Calculated properties

compound; space group; theory; formation energy from the elements [eV/atom]
Ba4BiO12SbZr2; R3, no. 146; r2SCAN meta-GGA; -2.90
Zn5Se3Cl4; C2/m; HSE06 hybrid DFT; -1.08